Task: estimate the DFT-PBEsol result for GaLu3O6 (space group R3, rhombohedral) (remark: doubtful).
Answer: calculated minimum direct energy gap 4.242 eV